DFT results

[hybrid DFT (HSE06)] Sn2SiSe6 (C2/c): computed minimum direct band gap = 2.12 eV
[hybrid DFT (HSE06)] KBa4Bi3O (I4/mcm): computed minimum direct band gap = 1.41 eV
[hybrid DFT (HSE06)] Cu2BeGeTe4 (I-42m): computed minimum direct band gap = 0.35 eV
[r2SCAN+U] Sr2Cu(PO4)2 (C2/m): computed minimum direct band gap = 2.55 eV, bandgap calculated with spin–orbit coupling (SOC) = 2.48 eV